Simulation summary

Crystal & Space group & System & Theory & Result \\
\hline
CoCrB2O6 & C2/c & - & r2SCAN+U & theoretical density 4.89 g cm⁻³; formation energy ΔE_cp relative to the most competing phases 61 meV per atom \\
indium lead arsenide (In2Pb2As) & P-4m2 & - & r2SCAN+rVV10 & mean atomic volume 32 A^3/atom \\
nickel germanide (Ni3Ge) & I4/mmm & - & r2SCAN meta-GGA & theoretical density 9.35 g cm⁻³; formation energy ΔE_cp relative to the most competing phases 44 meV per atom; E_coh per atom 4.66 eV/atom; total DOS at the Fermi energy 0.54 per eV per atom \\
Cu2GeO3 & Pmmn & - & r2SCAN+U+rVV10 & theoretical density 6.12 g cm⁻³; formation energy ΔE_cp relative to the most competing phases 190 meV per atom; total DOS at the Fermi energy 0.06 per eV per atom \\
ordered Mg0.25Cd0.75Te & Amm2 & - & HSEsol & static dielectric constant 9 \\
scandium tungsten molybdenum carbide (Sc3WMo2C6) & Cm & - & r2SCAN meta-GGA & theoretical density 7.28 g cm⁻³; E_coh per atom 6.89 eV/atom; total DOS at the Fermi energy 0.403 per eV per atom \\
thallium copper hafnium sulfide (TlCuHfS3) & P21/m & temperature: 900, bands: hse06, carriers: electrons, doping: 19 & r2SCAN's bands fitted to HSE06's (with spin-orbit coupling) & HSE06 band gap of the underlying bands, including spin–orbit coupling 1.56 eV \\
niobium rhenium telluride (NbReTe4) & Pmma & - & r2SCAN+rVV10 & theoretical density 8.35 g cm⁻³; E_coh per atom 4.45 eV/atom \\
wollastonite-type calcium metagermanate & - & - & r2SCAN meta-GGA & net magnetic moment μ 0.0 Bohr magnetons per atom \\
Li16Cu5Ge5Te3 & R3m & wavelength: 633, thickness: 10 & r2SCAN, from the optical spectrum & Drude plasma frequency 3.18 eV \\
CsK8Br & I4/mmm & (110) surface & r2SCAN+rVV10 & workfunction 2.3 eV \\
Hf4GeN3 & P63/mmc & - & HSE06 hybrid DFT & calculated band-gap energy 0.0 eV \\